Computed values

| formula | symmetry | case | theory | remark | result |
|---|---|---|---|---|---|
| (100)-oriented tetragonal cesium bromide CsBr$_2$ surface | I4/mmm, tetragonal | 12.2 Å film | MS2 | doubtful: it includes the strain energy of another functional's geometry | surface energy per unit area 0.2 J/m² |
| orthorhombic lanthanum copper gold arsenide La$_2$Cu$_3$AuAs$_4$ | C222, orthorhombic | Pd at the Cu position (4-fold site), 1 in 9 | SG4 | - | mean density of states in a window of roughly ±0.4 eV centred on E$_F$ 0.248 states/eV per atom |
| (100)-oriented beta-NaFeO2-type LiInS$_2$ surface | - | 10.3 Å film | HSE06 | - | ionization potential (IP) 6.6 eV |
| (111)-oriented cubic Rh-In compound RhIn$_2$ surface | Fm$\bar{3}$m, cubic | 10.9 Å film | HISS | doubtful: it includes the strain energy of another functional's geometry | surface energy per unit area 1.0 J/m² |
| tetragonal lithium barium niobium oxide Li$_2$BaNb$_2$O$_7$ | I4/mmm, tetragonal | neutral Nb-on-Li antisite defect, 24-atom cell | r2SCAN | doubtful: the moment doesn't fit the electron count, so bands are partly filled on this k-mesh | calculated width of the largest electronic gap close to E$_F$ 1.942 eV; calculated HOMO-LUMO energy gap ΔE$_{HL}$ 0.000 eV |
| HfTi6Sn4 | R-3m | neutral Ti-on-Hf antisite, 44-atom cell, from the pure elements | r2SCAN-L | doubtful: it includes the strain energy of another functional's geometry | formation enthalpy 0.4 eV |
| In2Si2O7 | Fd-3m | Ge substituting for Si, 1 in 8 | MACE-MPA-0 (machine-learned potential) | - | energy of substitution 2.9 eV |
| orthorhombic Sr-Au-Ga compound Sr$_2$Au$_3$Ga | Pmm2, orthorhombic | Al at the Ga position, 1 in 4 | PBEsol | - | energy of substitution 0.1 eV |
| Zr2TiGeO8 | C2/m | - | HSE06 | - | a 9.339 Å; b-axis lattice constant 6.195 Å; lattice constant c 4.675 Å |
| (110)-oriented orthorhombic Rb$_2$PdF$_3$Cl surface | Amm2, orthorhombic | 8.9 Å film | HISS | - | EA 2.0 eV |
| triclinic Zr$_4$CN$_3$ | P$\bar{1}$, triclinic | - | BEEF-vdW | - | mean density of states in a window of roughly ±0.4 eV centred on E$_F$ 0.300 states/eV per atom |
| monoclinic cesium chromium sulfide CsCr$_5$S$_8$ | C2/m, monoclinic | Cl at the S position (site 1 of 4), 1 in 16 | r2SCAN | not the ground state | a 18.15 Å; b-axis lattice constant 3.521 Å; lattice constant c 8.862 Å; mean dopant-site bond length (CN = 4) 2.542 Å; per-atom volume change ΔV/V$_0$ 0.960 % |
| CdP2 | Pna21 | Mn substituting for P (site 2 of 2), 1 in 16 | r2SCAN+rVV10 | - | energy of substitution 2.1 eV |
| orthorhombic Sc-Mn-Ir-Sn compound Sc$_3$Mn$_2$IrSn$_3$ | Amm2, orthorhombic | - | PBEsol | - | total magnetic moment per atom 0.7 μB per atom |
| rhombohedral Mg-Ir-Rh compound Mg$_4$IrRh$_3$ | R$\bar{3}$m, rhombohedral | Al at the Mg position (next to 3 Ir and 5 Rh), 1 in 16 | PBEsol | - | mean density of states in a window of roughly ±0.4 eV centred on E$_F$ 0.765 states/eV per atom |
| orthorhombic CoTeBr | Pmmn, orthorhombic | - | r2SCAN | doubtful | mean density of states in a window of roughly ±0.2 eV centred on E$_F$ 0.313 states/eV per atom; spin polarisation near the Fermi level 0.46 % |